Computed values

crystal; system; theory; remark; core-level W 4f7/2 binding energy (from the Fermi level, calibrated to one measured line) [eV]; core-level W 4f7/2 binding-energy shift (relative to the substrate's own line) [eV]; initial-state part of the W 4f7/2 shift (relative to the substrate's own line) [eV]; final-state (screening) part of the W 4f7/2 shift (relative to the substrate's own line) [eV]
bare W(110); "surface W atom (bonded to 10 W, and to Al of the adsorbate; level with the adsorbate-free surface's top heavy atom; one of 2 alike) beside reacted AlMe2Cl (split into C2H6Al (on W) and Cl (on W)), coverage 0.88 per nm²"; r2SCAN ΔSCF on r2SCAN+rVV10 geometries; "its lab check passed, but had no case like this; other products may be lower"; 31.02; -0.37; -0.25; -0.12